DFT results

Pt5Se9Te (Cm), sheet, 1 layer by r2SCAN+D3(BJ) (remark: doubtful) → ionisation energy 5.70 eV
RhAsTe (Pca21), (010) surface, 12.3 Å film by DFT (r2SCAN) → ionisation energy 5.06 eV
CaSn₂Te₃, (001)-cut slab, around 13 Å thick, {110} surface in the parent cubic setting, substitutional Se on the outermost Te sites by DFT (LDA) → ionisation energy 5.36 eV
(100)-oriented K₂TlVSe₄ surface (I4̄2m), 7.8 Å thin film by HSE12 → ionisation energy 6.22 eV
(100)-oriented Na₂HgSnSe₄ surface (I4̄), 10.1 Å thin film by AM05 → ionisation energy 5.17 eV
(112̄0)-oriented RbScTe₂ surface (P6₃/mmc), 8.5 Å thin film by hybrid DFT (HSE06) → ionisation energy 4.72 eV
(010)-oriented CuAlSTe surface (Cc), 7.9 Å thin film by N12 → ionisation energy 4.96 eV
WTe₂ (tungsten ditelluride), Se dopant on a Te site (SeTe) in a sheet, with 7.14% selenium by DFT-PBEsol (remark: doubtful) → ionisation energy 4.79 eV
(112̄0)-oriented MoZnInF₆ surface (P312), 11.0 Å thin film by N12 → ionisation energy 4.43 eV
TiSiO₄ (titanium orthosilicate) (P6₃mc), (101̄0) surface, 4.8 Å thin film by mTASK → ionisation energy 6.46 eV
(110)-oriented BaZrWN₄ surface (P2₁/m), 8.0 Å thin film by optB86b-vdW (remark: doubtful: the cells may differ in a second way, such as a distortion that only some of them made, so their differences needn't come from the stated change) → ionisation energy 3.89 eV
(010)-oriented ordered PbS₀.₇₅Se₀.₂₅ surface (Pmmn), 9.0 Å thin film by DFT (r2SCAN) → ionisation energy 4.64 eV
TiBr2 (C2/m), sheet, 1 layer by rev-vdW-DF2 → ionisation energy 4.63 eV
Ge₂PtSe₂Te₂, 2D slab by DFT (LDA) → ionisation energy 5.69 eV
In₃Ga₃S₂Te₄ (Cm), 2D slab, thickness 1 layer by HSE06+D3 → ionisation energy 5.79 eV
(100)-oriented TiVO₄ surface (Pmma), 5.7 Å thin film by hybrid DFT (HSE06) → ionisation energy 5.75 eV
(100)-oriented Sr₄Sb₂O surface (I4mm), 4.9 Å thin film by AM05 → ionisation energy 1.84 eV
GeTe (germanium telluride), 2D slab by DFT (r2SCAN) (remark: doubtful) → ionisation energy 5.60 eV
Sc₂Te₃ (scandium(III) telluride) (P2₁/m), (010) surface, 10.1 Å thin film by WC → ionisation energy 5.23 eV
(112̄0)-oriented ordered In₀.₈Ga₀.₂As₀.₂Sb₀.₈ surface (R3m), 9.0 Å thin film by HSEsol (remark: doubtful: this k-mesh is coarse for a metal) → ionisation energy 5.00 eV
(110)-oriented Cs₂MnBr₆ surface (Fm3̄m), 11.2 Å thin film by HISS → ionisation energy 7.48 eV
Sb6S4Te5 (C2/m), sheet, 2 layers by r2SCAN+D3(BJ) → ionisation energy 5.33 eV
Sb2STe2, sheet by DFT (r2SCAN) (remark: doubtful) → ionisation energy 5.56 eV
HfO2 (C2/m), (100) surface, 7.7 Å film by DFT-PBEsol → ionisation energy 7.04 eV
Li₂TlCl₃, (010)-cut slab, around 8 Å in thickness, indices relative to the ordered structure's axes, outermost Tl exchanged for In by DFT (r2SCAN) → ionisation energy 6.55 eV
HgB2C8N8 (P-3m1), sheet, 1 layer by HSE12+SOC → ionisation energy 10.96 eV
(001)-oriented BaSiSe₃ surface (C2/m), 21.3 Å thin film by rev-vdW-DF2 → ionisation energy 5.12 eV
(112̄0)-oriented LiLuTe₂ surface (R3̄m), 10.5 Å thin film by hybrid DFT (HSE06) → ionisation energy 5.16 eV
(010)-oriented GaAl₂PSb₂ surface (Cm), 4.2 Å thin film by HSEsol → ionisation energy 5.74 eV
(100)-oriented ordered Mg₀.₄Cd₀.₄Hg₀.₂Te surface (Imm2), 4.6 Å thin film by DFT (r2SCAN) → ionisation energy 5.79 eV
powellite (calcium molybdate), (101) surface, 9.5 Å thin film by AM05 → ionisation energy 5.84 eV
(010)-oriented Ga₂AlPAs₂ surface (Imm2), 7.9 Å thin film by DFT-PBEsol → ionisation energy 5.19 eV